ordered CdSe$_{0.5}$S$_{0.5}$ (space group P3m1) by r²SCAN → lattice contribution to the thermal conductivity at 300 K, maximized over direction (Boltzmann equation, r2SCAN functional) 8.15 W/(m K)
CaMg$_{14}$ZnO$_{16}$ (space group I4/mmm) by r²SCAN → lattice contribution to the thermal conductivity at 300 K, maximized over direction (Boltzmann equation, r2SCAN functional) 17.29 W/(m K)
Cu$_2$ZnSiTe$_2$Se$_2$ (space group Fmm2) by r²SCAN+rVV10 → lattice contribution to the thermal conductivity at 300 K, maximized over direction (Boltzmann equation, r2SCAN functional) 6.55 W/(m K)
Li2CdO2 (space group P-3m1) by r²SCAN → lattice contribution to the thermal conductivity at 300 K, maximized over direction (Boltzmann equation, r2SCAN functional) 7.16 W/(m K)
MgCdSn$_2$P$_4$ (space group I$\bar{4}$) by r²SCAN+rVV10 → lattice contribution to the thermal conductivity at 300 K, maximized over direction (Boltzmann equation, r2SCAN functional) 14.57 W/(m K)
zeta-niobium pentoxide by r²SCAN → lattice contribution to the thermal conductivity at 300 K, maximized over direction (Boltzmann equation, r2SCAN functional) 8.22 W/(m K)
CIPS (CIPS) by r²SCAN+rVV10 → lattice contribution to the thermal conductivity at 300 K, maximized over direction (Boltzmann equation, r2SCAN functional) 3.80 W/(m K)
rock-salt calcium polonide by r²SCAN → lattice contribution to the thermal conductivity at 300 K, maximized over direction (Boltzmann equation, r2SCAN functional) 8.05 W/(m K)
Sr$_3$MgGeN$_4$ (space group Pnna) by r²SCAN → lattice contribution to the thermal conductivity at 300 K, maximized over direction (Boltzmann equation, r2SCAN functional) 4.06 W/(m K), r2SCAN isotope effect P = (κ$_{pure}$ − κ$_{nat}$)/κ$_{nat}$ on the lattice thermal conductivity at 300 K 2.1 %
BiIrSe (space group P213) by r²SCAN+rVV10 → lattice contribution to the thermal conductivity at 300 K, maximized over direction (Boltzmann equation, r2SCAN functional) 13.93 W/(m K), κ$_L$ enhancement of the isotopically pure crystal over natural abundance at 300 K in r2SCAN with van der Waals interactions 0.7 %
In$_7$Te$_{10}$ (space group R32) by r²SCAN+rVV10 → lattice contribution to the thermal conductivity at 300 K, maximized over direction (Boltzmann equation, r2SCAN functional) 0.68 W/(m K)
Mg$_3$Ga$_2$Se$_6$ (space group R3) by r²SCAN+rVV10 → lattice contribution to the thermal conductivity at 300 K, maximized over direction (Boltzmann equation, r2SCAN functional) 4.47 W/(m K)
tetragonal aluminum sulfide by r²SCAN → lattice contribution to the thermal conductivity at 300 K, maximized over direction (Boltzmann equation, r2SCAN functional) 6.16 W/(m K)
arsenopyrite-type RuSbTe by r²SCAN+rVV10 → lattice contribution to the thermal conductivity at 300 K, maximized over direction (Boltzmann equation, r2SCAN functional) 20.50 W/(m K)
HgCd$_2$Se$_3$ (space group Cc) by r²SCAN+rVV10 → lattice contribution to the thermal conductivity at 300 K, maximized over direction (Boltzmann equation, r2SCAN functional) 0.76 W/(m K)
Ga$_2$Si$_2$O$_7$ (space group P$\bar{1}$), temperature: 300 by r²SCAN → lattice contribution to the thermal conductivity at 300 K, maximized over direction (Boltzmann equation, r2SCAN functional) 16.50 W/(m K), isotope-pure κ$_{ph}$ at T = 300 K, averaged over directions (BTE, r2SCAN) 14.20 W/(m K), 4-phonon to total scattering rate ratio for heat-carrying modes (phonon BTE, r2SCAN, 300 K) 8.0 %, Λ$_{50}$ at 300 K (phonon BTE, r2SCAN) 91.7 nm, r2SCAN phonon thermal conductivity in the a direction at 300 K from Boltzmann transport theory 15.74 W/(m K), κ$_{lat}$,b (300 K, BTE, r2SCAN) 12.22 W/(m K)